* low-density amorphous InGaZnO4 (4.75 g/cm³), In atom (bonded to 5 O; 3.90 Å from the defect) at an O vacancy (charge +2; the missing O was bonded to 1 In and 2 Ga; nearest metals Ga at 1.9 Å, Ga at 2.0 Å, In at 2.4 Å, Ga at 3.3 Å and Ga at 3.5 Å): HSE06 on r2SCAN geometries (remark: such values missed their lab check, which had only other elements; a learned potential made the glass) quadrupole coupling C_Q of ¹¹⁵In -194 MHz